We ran LDA on Mg5SSe4 (Immm) (remark: doubtful) and found that its CBM effective mass is 0.29 m₀.
When AlScIn2N4 (C2/m) is calculated with PBEsol, the CBM effective mass is 0.19 m₀.
When B3N2P (#44) is calculated with PBEsol, the CBM effective mass is 0.29 m₀.
We ran r2SCAN on CuNaSe (#194) and found that its CBM effective mass is 0.09 m₀.
We ran HLE16 on BaO3 (#41) (remark: doubtful) and found that its CBM effective mass is 2.66 m₀.
When SnAlCaH (#156) is calculated with r2SCAN, the CBM effective mass is 0.29 m₀.
We ran WC on GaPtHfLi (#216) and found that its CBM effective mass is 1.68 m₀.
When Ti2HfPb3O9 (#99) is calculated with r2SCAN+rVV10 (remark: doubtful: it relaxed to a cell whose proportions differ from the given one's by over 8%), the CBM effective mass is 0.86 m₀.
When AgGaSTe (Cc) is calculated with PBEsol, the CBM effective mass is 0.08 m₀.
We ran PBEsol on ZnHg2MgS4 (#121) and found that its CBM effective mass is 0.11 m₀.
When SrCaBi2B2S8 (Cm) is calculated with r2SCAN (remark: doubtful), the CBM effective mass is 0.45 m₀.
We ran r2SCAN on CuNa2CsO2 (#139) and found that its CBM effective mass is 0.55 m₀.
When KPbTlBr6 (P312) is calculated with LDA, the CBM effective mass is 0.85 m₀.
When TaRbOBr4 (#5) is calculated with HSE06+D3(BJ), the CBM effective mass is 1.17 m₀.
We ran r2SCAN on Zn2Si2P2SbAs (C2) (remark: doubtful) and found that its CBM effective mass is 0.26 m₀.
When MgBaH2O2At2 (#8) is calculated with rMGGAC, the CBM effective mass is 0.31 m₀.
We ran PBEsol on Cu2BaO4 (#88) (remark: doubtful) and found that its CBM effective mass is 6.53 m₀.
We ran BLYP on TaCoO3 (#148) (remark: doubtful) and found that its CBM effective mass is 1.91 m₀.
When GaAl2P2As (I-4m2) is calculated with PBEsol (remark: doubtful), the CBM effective mass is 0.33 m₀.
When Al3BN2P2 (#115) is calculated with r2SCAN (remark: doubtful), the CBM effective mass is 0.37 m₀.
When ZnSrO2 (#166) is calculated with WC, the CBM effective mass is 0.50 m₀.
When ScAs3Se4Te2 (#8) is calculated with LDA (remark: doubtful: the gap is so narrow that the bands may be inverted), the CBM effective mass is 0.29 m₀.
We ran r2SCAN+D3(BJ)-ATM on AuCs5I4 (#139) and found that its CBM effective mass is 0.59 m₀.
We ran r2SCAN on TlS3Cl (R3m) (remark: doubtful) and found that its CBM effective mass is 4.01 m₀.
We ran PBEsol on W2YNaO8 (#82) (remark: doubtful) and found that its CBM effective mass is 2.14 m₀.
We ran PBEsol on YSrNO (#123) and found that its CBM effective mass is 0.22 m₀.
When B5As2P3 (#160) is calculated with r2SCAN, the CBM effective mass is 0.31 m₀.
We ran LDA on Ga3SeS2 (P-1) (remark: doubtful) and found that its CBM effective mass is 0.15 m₀.
We ran BEEF-vdW on Sn2HfGeO8 (#44) and found that its CBM effective mass is 0.25 m₀.
We ran WC on Sc2InAlN4 (P2/m) and found that its CBM effective mass is 0.50 m₀.
When YSbO2F2 (#115) is calculated with mBJ, the CBM effective mass is 0.57 m₀.
When Tl2Se5 (I4/m) is calculated with r2SCAN (remark: doubtful), the CBM effective mass is 0.48 m₀.